compound	symmetry	case	functional	remark	result
Ti4InC2P	P-6m2	-	r²SCAN	-	volume 13.8 Å3/atom
(110) BaCaAu2 surface	Fm-3m	thickness t = 8.0 Å	HSE	doubtful	density of states within about 0.2 eV of the Fermi energy 0.568 states/eV per atom
RhZn2Al6	P-62m	(10-10) surface, 18.4 Å film	r²SCAN	-	density of states within about 0.2 eV of the Fermi energy 0.333 states/eV per atom
Nd2CN2O2	P-3m1	-	r²SCAN	-	net magnetic moment μ 0.86 Bohr magnetons per atom